Simulation summary

We ran RPBE on BaSrFeBiO6 [F-43m] (+3.6% biaxial strain in the (001) plane) (remark: not the ground state) and found that its net magnetization is 0.30 Bohr magnetons per atom.
When Mg2CdZn3O6 [Cm] (-0.75% uniaxial strain along [001]) is calculated with vdW-DF-cx, the computed direct gap E_g,dir is 1.206 eV.
When GaB3N3As [Pmm2] is calculated with PBE+D3(BJ), the ΔH_f is -0.20 eV per atom.
We ran WC on ScNbS3 [R-3] (remark: doubtful) and found that its density of states within about 0.2 eV of the Fermi energy is 0.532 states/eV per atom.
When ordered AlP0.5Sb0.5 [P-4m2] (-1.2% uniaxial strain along [100]) is calculated with HSE06, the computed energy gap is 1.14 eV.
We ran rev-vdW-DF2 on GeSi2C2Sn [P3m1] and found that its lattice constant a is 3.098 angstrom, its length of lattice vector c is 21.91 angstrom, its theoretical density is 4.951 g/cm3 and its mean nearest-neighbour distance is 2.059 angstrom.
When Ge3Sb2Se3Te3 [C2/m] (+0.8% biaxial strain in the (001) plane) is calculated with PBEsol, the mean atomic volume is 26.5 Å³ per atom.
We ran WC on O3-NaCoO2 (+3% uniaxial strain along [1-100], other dimensions held) (remark: doubtful) and found that its direction-averaged hole mass m_h (harmonic mean) is 4.828 m_0.